Calculated properties

Task: estimate the r²SCAN result for MgCrAu6 [P4/mmm].
Answer: reflectance (450 nm) 53 %, reflectance (550 nm) 63 %, reflectance (633 nm) 72 % and reflectance (650 nm) 73 %

Q: What does r2SCAN+rVV10 shifted to the HSE06 gap give for C14H40Si6 [P-1]?
A: The refractive index at long wavelengths is 1.64, the electronic permittivity is 2.71, the refractive index at 589 nm is 1.66, the birefringence at long wavelengths is 0.014, the birefringence at 589 nm is 0.015 and the Abbe number is 48.

Q: What does r²SCAN give for Cu6 Ge1 Se8 Ti1 [F-43m]?
A: The field gradient Vzz (Cu) is -1.00 ×10²¹ V/m², the field gradient's asymmetry (Cu) is 0.07, the quadrupole coupling size (Cu) is 5.35 MHz, the highest NQR line (Cu) is 2.68 MHz, the field gradient Vzz (Ti) is 0.00 ×10²¹ V/m² and the field gradient Vzz (Ge) is 0.00 ×10²¹ V/m².

Q: What does r²SCAN give for Ni1 Ru1 Si2 [P21]?
A: The mean Bader charge (Ni) is -0.26 e, the mean Bader charge (Ru) is -0.93 e and the mean Bader charge (Si) is 0.59 e.

Task: estimate the r2SCAN+rVV10 result for Au3 Bi2 In2 [C2/m].
Answer: elastic constant (C11) 59.8 GPa, elastic constant (C12) 43.5 GPa, elastic constant (C13) 53.9 GPa, elastic constant (C22) 74.5 GPa, elastic constant (C23) 62.0 GPa and elastic constant (C33) 87.5 GPa

Q: What does r2SCAN+rVV10 give for Cd2 Sb2 Yb1 [P-3m1]?
A: The elastic constant (C11) is 83.2 GPa, the elastic constant (C12) is 40.2 GPa, the elastic constant (C13) is 30.2 GPa, the elastic constant (C33) is 76.5 GPa, the elastic constant (C44) is 18.8 GPa and the elastic constant (C14) is 2.6 GPa.

Task: estimate the r²SCAN result for RuZn2Al [Immm].
Answer: resistivity times mean free path along worst axis 43.9 ×10⁻¹⁶ Ω m²

Q: What does r²SCAN give for Cu2 Li2 S4 U1 [C2/m]?
A: The volume is 18.7 Å³ per atom.